DFT-r2SCAN run on a-InGaZnO4 (cooling rate 270 K/ps), Zn atom (bonded to 4 O at 1.86 to 2.09 Å), non-defective cell, melt-quench realization 7 (remark: such values missed their lab check; a learned potential made the glass) finished: quadrupole coupling C_Q of ⁶⁷Zn = -25.8 MHz, field-gradient asymmetry η = 0.83